Calculated properties

| crystal | space group | case | functional | remark | result |
|---|---|---|---|---|---|
| PdPtSn$_{8}$ | No. 21 | - | PET-OMAD-S (machine-learned potential) | - | speed of sound (shear waves, polycrystal) 1.542 km s⁻¹; Debye temperature from elastic constants 180.5 K |
| Al4P3As | Amm2 | Sn substituting for P (site 2 of 2), 1 in 18 | DFT-LDA | doubtful: the moment doesn't fit the electron count, so bands are partly filled on this k-mesh | calculated largest gap near E$_{F}$ 0.708 eV; calculated HOMO-LUMO energy gap ΔE$_{HL}$ 0.000 eV |
| HfO$_{4}$Si | No. 69 | - | TPSS | - | electron effective mass m* 0.79 m₀ |
| HfN$_{2}$W | No. 187 | Cl substitutional on N, 1 out of 18 | DFT (PBE) | - | energy of substitution 5.28 eV |
| As$_{2}$CsFe$_{2}$ | No. 139 | Si substitutional on As, 1 out of 10 | DFT (PBEsol) | - | cell length a 3.716 Å; cell length c 15.16 Å; doped-site bond distance d$_{avg}$, averaged over the 4 nearest neighbours 2.257 Å |
| ThCoSi3 | I4mm | Ga substituting for Si (5-fold site), 1 in 15 | DFT (PBEsol) | - | density of states N(E) averaged over approximately E$_{F}$ ± 0.4 eV 0.398 states/eV per atom |
| CdO$_{6}$Zn$_{5}$ | No. 156 | neutral vacancy on the Zn sublattice (site 3 of 5), simulation box of 36 atoms | PBEsol0 | doubtful: the moment doesn't fit the electron count, so bands are partly filled on this k-mesh | calculated largest gap near E$_{F}$ 0.588 eV; calculated HOMO-LUMO energy gap ΔE$_{HL}$ 0.000 eV; net spin magnetic moment per cell 1 μB; maximum local spin moment 0.412 μB |
| ZnSiO3 | C2/m | (100) surface, 11.8 Å film | DFT (PBE) | - | average nearest-neighbor distance 1.823 Å; film thickness measured between the outermost atomic centers 11.20 Å; smallest interatomic separation 1.653 Å |
| ordered Ga$_{0.75}$Al$_{0.25}$P$_{0.25}$As$_{0.75}$ | No. 1 | Zn substitutional on Al, 1 out of 4 | DFT (PBE) | - | cell length a 4.009 Å; lattice parameter b 6.966 Å; cell length c 6.954 Å; doped-site bond distance d$_{avg}$, averaged over the 4 nearest neighbours 2.435 Å; change in cell volume per atom -0.204 % |
| AlAsGa$_{2}$Sb$_{2}$ | No. 8 | - | optB88-vdW | doubtful: it includes the strain energy of another functional's geometry | ΔE$_{mix}$ vs. Cm Ga$_{2}$AlSb$_{3}$ and Cm Ga$_{2}$AlAs$_{3}$ 18.55 meV atom⁻¹ |
| InAlO3 | P63/mmc | - | DFT (PBEsol) | - | calculated minimum vertical band gap 2.659 eV |
| ordered Sn$_{0.2}$Ge$_{0.8}$Se$_{0.2}$Te$_{0.8}$ | No. 160 | (11$\bar{2}$0) slab, 8.4 Å thin film | DFT-LDA | - | calculated E$_{gap}$ 0.76 eV |
| HfO$_{8}$SiSn$_{2}$ | No. 47 | - | MACE-MPA-0 (machine-learned potential) | - | formation enthalpy -2.38 eV atom⁻¹ |
| ordered PtSSe$_{0.5}$Te$_{0.5}$ | No. 156 | Sb substitutional on Se, 1 out of 4 | r2SCAN+rVV10 | doubtful: it includes the strain energy of another functional's geometry | energy of substitution -0.18 eV |
| InLu$_{2}$Pd$_{2}$ | - | (100) slab, ~8 Å thick, indexed on the ordered crystal's axes, outermost Lu replaced by Hf | DFT (PBEsol) | - | average nearest-neighbor distance 2.757 Å; distance between the outermost atomic planes 5.910 Å; minimum distance d$_{min}$ from a substitution site to any atom in the rest of the slab 2.643 Å |
| ordered LaAl$_{0.5}$Ga$_{0.5}$O$_{3}$ | No. 12 | - | MACE-MPA-0 (machine-learned potential) | - | formation enthalpy -3.15 eV atom⁻¹ |
| Ge$_{2}$N$_{4}$Sn | No. 122 | - | r2SCAN meta-GGA | - | electron effective mass m* 0.17 m₀ |
| WC-type MoN | No. 187 | (11$\bar{2}$0) slab, 8.6 Å thin film | SevenNet-0 (machine-learned potential) | - | surface formation energy 1.20 J/m² |
| FLi$_{4}$N | No. 88 | neutral vacancy on the F sublattice, simulation box of 24 atoms | r2SCAN meta-GGA | - | net spin magnetic moment per cell 1 μB; maximum local spin moment 0.047 μB |
| CaCr$_{4}$MgO$_{8}$ | No. 216 | - | rigid-ion Morse (force field) | not the ground state | G$_{VRH}$ 45.17 GPa; aggregate Young's modulus Y (VRH) 124.6 GPa; highest zone-center phonon frequency of the computed cell 931.7 cm⁻¹; ΔE$_{mix}$ vs. Fd$\bar{3}$m MgCr$_{2}$O$_{4}$ and Fd$\bar{3}$m CaCr$_{2}$O$_{4}$ 28.78 meV atom⁻¹; Poisson's ratio (Voigt–Reuss–Hill average) 0.380; speed of sound (longitudinal, polycrystalline) 7.484 km s⁻¹ |
| CdMgTe$_{3}$Zn | No. 156 | (11$\bar{2}$0) slab, 9.1 Å thin film | HSE06@PBE | - | CBM depth below vacuum 3.45 eV |
| Hf$_{6}$NiSb$_{2}$ | No. 157 | Ge substitutional on Sb, 1 out of 6 | r2SCAN meta-GGA | - | density of states N(E) averaged over approximately E$_{F}$ ± 0.4 eV 0.582 states/eV per atom |
| BaSrAl4Ga4 | C2/m | - | DFT (PBE) | - | mean atomic volume 22.4 Å^3/atom |
| PbSnO2 | Imma | sheet, 1 layer | PBE0@PBE | - | calculated E$_{gap}$ 4.07 eV |
| ordered Mg$_{0.6}$Zn$_{0.4}$O | No. 71 | (001) slab, 22.5 Å thin film | PBEsol+D3(BJ) | - | CBM depth below vacuum 2.95 eV |
| CNZr$_{2}$ | No. 123 | - | r2SCAN+D3(BJ)-ATM | - | density of states N(E) averaged over approximately E$_{F}$ ± 0.4 eV 0.240 states/eV per atom; G$_{VRH}$ 184.1 GPa; aggregate Young's modulus Y (VRH) 444.4 GPa; ΔE$_{mix}$ vs. Fm$\bar{3}$m ZrN and Fm$\bar{3}$m ZrC -54.17 meV atom⁻¹ |
| In3P2As | I-4m2 | (100) surface, 8.4 Å film | DFT (PBEsol) | - | average nearest-neighbor distance 2.539 Å; film thickness measured between the outermost atomic centers 6.899 Å; smallest interatomic separation 2.510 Å |
| ordered Mg$_{0.5}$Zn$_{0.5}$F$_{2}$ | No. 65 | neutral vacancy on the F sublattice (next to 2 Mg and 1 Zn), 24-atom supercell at -2% (001) epitaxial strain, {001} in tetragonal indexing | DFT (PBE) | doubtful | net spin magnetic moment per cell 1 μB |
| Ge2SbGaTe5 | P3m1 | - | DFT-LDA | - | density of states N(E) averaged over approximately E$_{F}$ ± 0.4 eV 0.328 states/eV per atom |
| CuPt-ordered InAs$_{0.5}$Sb$_{0.5}$ | No. 160 | (11$\bar{2}$0) slab, 6.7 Å thin film | PET-OMAD-S (machine-learned potential) | - | surface formation energy 0.46 J/m² |
| Al$_{2}$O$_{3}$ | - | (100) slab, about 12 Å thick, with scandium in place of the outermost aluminum | AM05 | - | IP 6.50 eV |
| ordered Si$_{0.875}$Ge$_{0.125}$ | No. 8 | - | GFN1-xTB (tight binding) | - | mean atomic volume 22.3 Å^3/atom |